Calculations on KYAg8 (#12) (-4.5% biaxial strain parallel to (001)) with r2SCAN meta-GGA yield a DOS near EF (about ±0.2 eV) of 0.345 states/eV per atom.

With DFT (PBE), we obtain for EuPd2PAs (#99) (remark: doubtful) a DOS near EF (about ±0.2 eV) of 0.890 states/eV per atom and an electron spin polarization in an energy window around EF of 57.15 %.

Calculations on LaY (#187) with DFT-LDA yield a DOS near EF (about ±0.2 eV) of 1.651 states/eV per atom.

Calculations on Ta2AlC MAX phase (P63/mmc) with MS2 yield a DOS near EF (about ±0.2 eV) of 0.334 states/eV per atom.

Calculations on ordered CoSi0.5Ge0.5 (#26) (uniaxial [100] strain of +0.8%) with DFT (PBE) yield a DOS near EF (about ±0.2 eV) of 0.701 states/eV per atom, an energy relative to the unstrained structure of 0.205 meV/atom and a stress along the uniaxial loading direction (positive for tension) of 0.746 GPa.

Calculations on VN (vanadium mononitride) (#225) (using the NbN cell parameters) with DFT (PBE) yield a DOS near EF (about ±0.2 eV) of 1.210 states/eV per atom.

Calculations on V3Si (trivanadium silicide) (#194) with rSCAN yield a DOS near EF (about ±0.2 eV) of 0.817 states/eV per atom, an electron spin polarization in an energy window around EF of -22.87 % and a max. atomic spin moment ms of 0.326 μ_B.

Calculations on YFe3GaBi (P-6m2) with r2SCAN meta-GGA (remark: not the ground state) yield a DOS near EF (about ±0.2 eV) of 0.455 states/eV per atom, an electron spin polarization in an energy window around EF of 10.76 % and a max. atomic spin moment ms of 2.623 μ_B.